Computed values

With WC, we obtain for double perovskite Ba2ZnMoO6(110) (11.6 Å film) (remark: doubtful: it includes the strain energy of another functional's geometry) a surface energy σ of 0.95 J/m².
Calculations on thortveitite-type scandium disilicate(110) (15.4 Å film) with LDA (remark: doubtful: it includes the strain energy of another functional's geometry) yield a surface energy σ of 1.19 J/m².
With PET-MAD-S 1.6 (machine-learned potential), we obtain for PtCuAl4(110) (No. 67) (8.9 Å film) a surface energy σ of 1.33 J/m².
With LDA, we obtain for the (11-20) surface of CuCrS2 (R3m) (3.5 Å film) (remark: doubtful: it includes the strain energy of another functional's geometry) a surface energy σ of 0.70 J/m².